First-principles data

Within r²SCAN+rVV10, the etch step (*N)2SiCl2 + HF(g) → (*N)SiCl2F + *NH (HF breaking the Si-N back bond; once the site has reacted with 1 HCl; the site also has a dative bond to *NH2) on β-Si3N4(0001) with 6.0 Cl and 6.0 NH per nm² (1.50 nm² cell) is found to have an outward dipole moment of the cell at the TS relative to the unreacted surface of -0.05 e Å. The etch step (*Ge)(*Si)(*SiH)GeH + HCl(g) → (*Ge)(*Si)GeHCl + *SiH2 (HCl breaking the Ge-Si dimer bond) on Si0.5Ge0.5(100)-(2×1), with one H on each dimer atom (at the Ge that starts bonded to H at 1.54, Si at 2.40, Si at 2.46 and Ge at 2.44 Å, whose 2.46 Å bond breaks, 1.22 nm² cell) was studied in r²SCAN+rVV10 (remark: one random arrangement of the alloy), where its outward dipole moment of the cell at the TS relative to the unreacted surface equals -0.50 e Å, its charge q on the reacting Ge at the TS geometry by Hirshfeld partitioning equals 0.16 e, its charge q on the reacting Si at the TS geometry by Hirshfeld partitioning equals 0.15 e, its charge q on the reacting Cl at the TS geometry by Hirshfeld partitioning equals -0.27 e, its charge q on the reacting H at the TS geometry by Hirshfeld partitioning equals -0.04 e and its outward dipole moment of the cell with the products adsorbed, relative to the unreacted surface equals -0.21 e Å. Within r²SCAN+rVV10, the reaction O-H* + SiMe3(NHSiMe3) + H2O → O-SiMe3* + SiMe3(NH2) + H2O (first ligand exchange) on α-cristobalite SiO2(101) with 4.9 single silanols per nm² (1.63 nm² cell) is found to have a Δμz per cell (z outward, surface after the step minus surface before, any gaseous product removed) of 0.21 e Å. Within r²SCAN+rVV10, the reaction Si-H* + SiH3Me → Si-SiH2Me* + H2 (ligand exchange on a hydrogen-ended surface) on H-terminated Si(100)-(2×1) with one H per dimer atom (1.18 nm² cell) is found to have an outward dipole moment of the cell at the transition state relative to the unreacted surface of 0.10 e Å and a Δμz per cell (z outward, surface after the step minus surface before, any gaseous product removed) of 0.11 e Å.